Simulation summary

formula  symmetry  functional  formation energy [eV/atom]
ZrRhGa  P-6m2, no. 187  vdW-DF-C09  -0.74
Sc₂NiIn₈  P4/mmm, no. 123  PBEsol  -0.31
Hf₇P₃  P6₃mc, no. 186  HSE06  -0.91
TiSn₂O₆  P-31m, no. 162  r2SCAN  -2.23
CsNa₂Bi  Fm-3m, no. 225  OFR2  -0.41
Nb₂ReS₃Se₃  Cm, no. 8  rVV10  -0.85
Au₂PSe  R-3m, no. 166  PET-MAD-S 1.6 (machine-learned potential)  0.16
NaCuBi₂O₂Se₂  P-4m2, no. 115  HSE06  -0.79